Computed values

Formula	Theory	Remark	Result
Re adatom on suspended single-layer 1H-MoS₂ with a single Nb_Mo substitution	RPBE on r2SCAN+rVV10 geometries	not checked against measurements; assumes that the spin changes freely; a lower state that displaces an atom of the sheet isn't counted	through-sheet diffusion barrier from the deepest site 3.10 eV
single Hf atom on unsupported 1H-phase MoSe₂ monolayer with one substitutional O at an upper-face Se site	rev-vdW-DF2 on r2SCAN+rVV10 geometries	not checked against measurements; the highest hop lies on one face, not in the crossing; leaving the opening costs more; at its deepest site the atom has taken the place of one Mo, which it pushed off; a lower state that displaces an atom of the sheet isn't counted	through-sheet diffusion barrier from the deepest site 1.93 eV
InSe monolayer, free-standing, with one top-side Se point vacancy and one Re atom	RPBE on r2SCAN+rVV10 geometries	not checked against measurements; assumes that the spin changes freely; leaving the opening costs more	through-sheet diffusion barrier from the deepest site 2.64 eV
single V atom on freestanding monolayer 1H-MoSe₂ with one Mo and its six coordinating Se atoms removed	HSE06+rVV10 on r2SCAN+rVV10 geometries	not checked against measurements; the top is a crossing of two electronic states; the empty opening is metastable; leaving the opening costs more	through-sheet diffusion barrier from the deepest site 1.13 eV
single Al atom on freestanding 1T-SnS₂ monolayer with two S vacancies at nearest sites on opposite faces	rev-vdW-DF2 on r2SCAN+rVV10 geometries	not checked against measurements; a lower state that displaces an atom of the sheet isn't counted	through-sheet diffusion barrier from the deepest site 1.49 eV
Zr adatom on a free-standing 1T-TiS₂ monolayer containing a single top-layer S vacancy	HSE06+rVV10 on r2SCAN+rVV10 geometries	not checked against measurements; the atom pulls one of the sheet's from its place; assumes that the spin changes freely; a lower state that displaces an atom of the sheet isn't counted	through-sheet diffusion barrier from the deepest site 1.23 eV
one N atom on free-standing graphene with a 55-77 Stone-Wales defect	r2SCAN+rVV10	r2SCAN+rVV10 missed the one such barrier measured; bonds of the sheet break open; only between two bound sites, not for getting free; leaving the opening costs more	permeation barrier from the most stable adsorption site 2.32 eV